First-principles data

At the PBE+D3(BJ) level, zinc-site indium (InZn) in zinc aluminate (Cmcm, #63) (1/6 substitution) shows a theoretical largest energy gap near the Fermi level of 3.097 eV and a theoretical energy separation between the highest filled and lowest empty states of 0.000 eV.
According to r²SCAN, η-AuSn4 (Ccce, #68) (remark: doubtful: it includes the strain energy of another functional's geometry) has a ΔHf of 0.02 eV atom⁻¹. Experiment gives AuSn4 (phase not stated) a formation enthalpy of -9.25 kcal/mol (298.15 K).